Task: estimate the SOGGA11 result for PbSn3Se3S (space group Amm2) (remark: doubtful: the cell and its end members may not have kept one structure).
Answer: ΔE_mix vs. Cmmm PbSn3Se4 and Cmmm PbSn3S4 2.410 meV per atom